Computed values

r²SCAN + spin-orbit coupling run on ZrAl8C7 (R-3m), holes (remark: The undoped crystal's own electrons and holes change the coefficient by 10 μV/K or more up to 10²⁰ per cm³ at 300 K, up to 10²¹ at 600 K and up to 10²¹ at 900 K, and the second set's often at heavier doping and lower temperature too. Those values, of which some even have their sign reversed, hang on the overlap, and on giving electrons and holes the same relaxation time. r2SCAN can close a real gap. HSE06 gives these bands a gap of 0.30 eV) finished: thermoelectric power at room temperature and a carrier density of 1e+18 cm⁻³ = -71 uV/K, thermoelectric power at room temperature and a carrier density of 1e+19 cm⁻³ = -69 uV/K, thermoelectric power at room temperature and a carrier density of 1e+20 cm⁻³ = -30 uV/K, thermoelectric power at room temperature and a carrier density of 1e+21 cm⁻³ = 75 uV/K
r2SCAN meta-GGA run on BPS4 (I222) finished: Kurtz–Perry effective second-harmonic generation coefficient dKP = 3.84 pm/V, largest nonlinear optical coefficient d with fundamental and second harmonic polarised in the same direction = 5.25 pm/V, Miller's rule coefficient Δ = 0.098 pm/V
r2SCAN meta-GGA run on La4N2S3 (Pnnm) finished: root-mean-square displacement of La along one axis at 0 K = 0.035 angstrom, root-mean-square displacement of N along one axis at 0 K = 0.060 angstrom, root-mean-square displacement of S along one axis at 0 K = 0.055 angstrom
r²SCAN + spin-orbit coupling run on ordered Mg0.125Cd0.875Te (F-43m) finished: intrinsic carrier concentration at 600 K = 1.8e+14 cm^-3, intrinsic carrier concentration at 900 K = 1.5e+16 cm^-3
r2SCAN meta-GGA run on RuSiP3O11 (R-3c) finished: energy above the convex hull = 19 meV per atom, energy of cohesion = 5.48 eV/atom, ρ = 3.40 g/cm3
r²SCAN+rVV10 run on Tl2SnAs2S6 (P-3) finished: average on-site IFC (Tl) = 25 N/m, average on-site IFC (Sn) = 165 N/m, average on-site IFC (As) = 195 N/m, average on-site IFC (S) = 115 N/m
r²SCAN+U run on CuCo2(PO4)2 (P-1) finished: root-mean-square displacement of Cu along one axis at 0 K = 0.042 angstrom, root-mean-square displacement of Co along one axis at 0 K = 0.042 angstrom, root-mean-square displacement of P along one axis at 0 K = 0.039 angstrom, root-mean-square displacement of O along one axis at 0 K = 0.056 angstrom
r²SCAN+U run on NiTe6O13 (R-3) (remark: without LO-TO splitting) finished: ω_max(Γ) = 780 cm⁻¹
r2SCAN meta-GGA run on strontium bismuth tantalate (SrBi2Ta2O9) (Cmc2_1) (remark: signs depend on the cell's orientation) finished: d33 (SHG) = -3.44 pm/V, d32 (SHG) = 2.20 pm/V, d31 (SHG) = 0.10 pm/V
r2SCAN meta-GGA run on Cu2ScInO4 (P-3m1), evaluated at temperature T = 600 K finished: upper cut-off frequency enclosing 50% of the integrated spectral thermal conductivity κ(ω) = 61 cm⁻¹, upper cut-off frequency enclosing 90% of the integrated spectral thermal conductivity κ(ω) = 186 cm⁻¹
r2SCAN meta-GGA run on yttrium tantalate (YTaO4) (P2_1/c) finished: root-mean-square displacement of oxygen atoms along a at 298 K = 0.084 angstrom, square root of the b-axis mean-square displacement of O at 298 K = 0.082 angstrom, root mean square atomic displacement (O, ∥ c, 298 K) = 0.076 angstrom
r2SCAN meta-GGA run on NiAs-type aluminum arsenide finished: root-mean-square displacement of Al along one axis at 298 K = 0.099 angstrom, root-mean-square displacement of As along one axis at 298 K = 0.083 angstrom